DFT results

Calculations on a Hg dopant on a Ga site (Hg(Ga)) in GaN (charge +1, spin 1, about Cs symmetry, nucleus: N with 3 Ga at 1.95 to 1.96 Å and 1 Hg at 2.29 Å, with the most spin, mean of 2 alike) with r2SCAN on HSE06 geometries (remark: in a test radical the isotropic part was over 25% off the all-electron value) yield an isotropic ¹⁴N hyperfine coupling a of 15.6 MHz and an axial ¹⁴N hyperfine coupling b (A∥ = a + 2b) of 10.3 MHz.
With r2SCAN on HSE06 geometries, we obtain for a Ca–Ti defect pair (Ca(Al)–Ti(Al)) in AlN (charge -1, spin 1/2, about Cs symmetry, nucleus: N with 2 Al at 1.84 Å, 1 Ti at 1.90 Å and 1 Ca at 2.26 Å, 1.9 Å from the atom with the most spin) (remark: in a test radical the isotropic part was over 25% off the all-electron value) an isotropic ¹⁴N hyperfine coupling a of -3.75 MHz and an axial ¹⁴N hyperfine coupling b (A∥ = a + 2b) of -0.76 MHz.
Calculations on B on N's site in BN (space group F-43m) (charge -1, spin 1/2, about C3v symmetry, nucleus: N with 4 B at 1.56 Å, 5.18 Å from the atom with the most spin, mean of 3 alike) with PBEsol on HSE06 geometries yield an isotropic ¹⁴N hyperfine coupling a of 0.99 MHz, an axial ¹⁴N hyperfine coupling b (A∥ = a + 2b) of 0.31 MHz, a quadrupole coupling eQVzz/h of ¹⁴N of -0.04 MHz and a net spin on the atom (in its Voronoi cell) of 0.004 electrons.